DFT results

## potassium mercury niobium bromide KHgNbBr6 (space group P-31c, #163)
r²SCAN+rVV10 results
⟨V_Bader⟩(K): 23.0 Å^3
⟨V_Bader⟩(Hg): 38.9 Å^3
⟨V_Bader⟩(Nb): 12.4 Å^3
⟨V_Bader⟩(Br): 38.6 Å^3